r²SCAN predicts that Nb$_2$V$_3$Al (R$\bar{3}$m) (+2.4% biaxial strain in the (11-20) plane, other dimensions held) has a DOS near E$_F$ (about ±0.2 eV) of 1.061 states/eV per atom, an elastic strain energy of 20.82 meV/atom and a ⟨σ$_∥$⟩ (tension positive) of 8.598 GPa. MACE-MPA-0 (machine-learned potential) predicts that HfRuTiSi$_2$ (I$\bar{4}$m2) has a C$_{44}$ of 83.74 GPa, a VRH Poisson's ratio of 0.350, a longitudinal wave speed c$_L$ in a polycrystal of 5.451 km/s, a transverse acoustic velocity v$_T$ in polycrystalline form of 2.619 km/s and a θ$_D$ from elastic constants of 351.6 K. HSE06+D3(BJ) gives SiSTe (R-3m) (+0.75% biaxial strain in the (0001) plane) a DOS near E$_F$ (about ±0.2 eV) of 0.250 states/eV per atom. r²SCAN gives MgGeTe$_2$ (R$\bar{3}$m) a lowest ω$_{opt}$(Γ) (< 0 if imaginary) of 27.58 cm⁻¹.